{"compound": "Bi1 Ga1 Ge1 Se4", "space_group": "I-4m2", "system": "at 4 GPa", "method": "GGA-PBE", "ΔV/V_0 [%]": -6.806}
{"compound": "WMoO6 (tungsten molybdenum oxide)", "space_group": "Pmm2", "method": "SevenNet-l3i5 (machine-learned potential)", "average volume per atom [A^3/atom]": 14.6}
{"compound": "Ti3Te4 (titanium telluride)", "space_group": "C2/m", "system": "-0.5% equibiaxial strain in (001)", "method": "GGA-PBE", "distance from Ti to its farthest first-shell neighbor [Å]": 3.425, "perpendicular strain ε_⊥ along the (001) normal [%]": 0.272}
{"compound": "intermetallic LaAu", "space_group": "Cmcm", "method": "r²SCAN", "average volume per atom [A^3/atom]": 27.7}
{"compound": "Ni2GaBi", "space_group": "Pmn21", "system": "+0.75% uniaxial strain along [001]", "method": "PW91", "theoretical VBM–CBM gap [eV]": 0.00}
{"compound": "Al4 S1 Se3", "space_group": "P3m1", "system": "+0.8% equibiaxial strain in (0001)", "method": "r2SCAN+rVV10", "CBM effective mass [m0]": 0.48}
{"compound": "InAl2Sb3 (indium aluminum antimonide)", "space_group": "P3m1", "method": "GLLB-SC", "hole effective mass m_h* harmonically averaged over directions [m0]": 0.140}
{"compound": "HfS2", "system": "sheet", "method": "GLLB-SC", "theoretical direct band gap [eV]": 3.333}
{"compound": "cubic LaAlO3", "space_group": "Pm-3m", "method": "WC", "theoretical VBM–CBM gap [eV]": 3.40, "experiment": "LaAlO3 (perovskite): band gap = 5.6 eV (d-state bandgap)"}
{"compound": "3R-CuAlO2", "method": "GGA-PBE", "theoretical direct band gap [eV]": 2.644}
{"compound": "Ba1 Ga1 Ge1 H1", "space_group": "P3m1", "system": "+4.5% equibiaxial strain in (11-20)", "method": "WC", "strain energy [meV atom⁻¹]": 24.46, "average of the two in-plane principal stresses (tension taken as positive) [GPa]": 3.885}
{"compound": "Mo2CoNiSi2 (molybdenum cobalt nickel silicide)", "space_group": "R-3m", "system": "+0.75% [11-20] uniaxial strain", "method": "GGA-PBEsol", "average volume per atom [A^3/atom]": 14.3}
{"compound": "B1 In1 Sb2", "space_group": "R3m", "method": "r²SCAN", "average volume per atom [A^3/atom]": 26.3}
{"compound": "Fe3 S1 Se2", "space_group": "P-3m1", "method": "DFT-LDA", "density of states within about 0.4 eV of the Fermi energy [states/eV per atom]": 1.220, "spin polarization ratio near the Fermi energy [%]": -48.98, "maximum site-projected spin moment [μB]": 2.846}
{"compound": "intermetallic WCu", "space_group": "P4/nmm", "method": "r²SCAN", "average volume per atom [A^3/atom]": 14.1}
{"compound": "ZnAuInO4", "space_group": "R3m", "method": "GGA-PBEsol", "lattice parameter a [Å]": 3.526, "unit cell dimension c [Å]": 25.25, "theoretical density [g/cc]": 8.083, "mean distance to the closest neighbouring atom [Å]": 2.076}
{"compound": "TiAl2", "space_group": "I4/mmm", "method": "DFT-LDA", "formation energy [eV atom⁻¹]": -0.26}
{"compound": "Au2 Br1 F1", "space_group": "I41md", "method": "r2SCAN+D3(BJ)-ATM", "elastic constant C33 [GPa]": 56.71, "elastic constant C44 [GPa]": 4.10, "VRH Poisson's ratio": 0.402, "polycrystalline P-wave velocity [km s⁻¹]": 1.870, "polycrystalline shear wave velocity [km s⁻¹]": 0.757, "θ_D from the mean sound velocity [K]": 90.77}
{"compound": "HfWSi (hafnium tungsten silicide)", "space_group": "P3m1", "method": "r²SCAN", "average volume per atom [A^3/atom]": 17.8}
{"compound": "TiPt2NiSi4 (titanium platinum nickel silicide)", "space_group": "Pm", "system": "+1% equibiaxial strain in (010)", "method": "GGA-PBEsol", "distance from Ni to its farthest first-shell neighbor [Å]": 2.469, "perpendicular strain ε_⊥ along the (010) normal [%]": -1.421}
{"compound": "Li2Mn3NbO8", "space_group": "C2/m", "method": "GGA-PBE", "total magnetic moment per atom [μ_B/atom]": 0.28}
{"compound": "LaLuY2O6", "space_group": "Pm", "system": "-1% uniaxial strain along [010]", "method": "r²SCAN", "average volume per atom [A^3/atom]": 14.1}
{"compound": "TiTaN2 (titanium tantalum nitride)", "space_group": "P3m1", "system": "+2.4% biaxial (0001) strain at constant perpendicular cell length", "method": "GGA-PBE", "theoretical VBM–CBM gap [eV]": 0.00}
{"compound": "HfSnO4 (hafnium tin oxide)", "space_group": "Cmmm", "system": "-0.5% [010] uniaxial strain", "method": "DFT-LDA", "remark": "without LO-TO splitting", "highest Γ-point phonon frequency [1/cm]": 785}